reaction CH3C(O)2CHC(CH2)O* + O* → CH3C(O)2CC(CH2)O* + OH* on the Mo(111) surface
functional: harmonic transition-state theory on r²SCAN+rVV10//rev-vdW-DF2
remark: the same calculation in rev-vdW-DF2 missed its lab check on barriers
log10 of the forward reaction rate per site in s⁻¹ at unit coverages and 200 °C: -3.2
log10 of the forward reaction rate per site in s⁻¹ at unit coverages and 300 °C: -0.4
log10 of the forward reaction rate per site in s⁻¹ at unit coverages and 400 °C: 1.7
base-10 logarithm of the per-site reverse rate constant in s⁻¹ at 300 °C and unit coverages: 2.4